crystal  symmetry  method  first-step mass uptake from ice [%]
BeSi2O5  P2/c  r²SCAN  3.1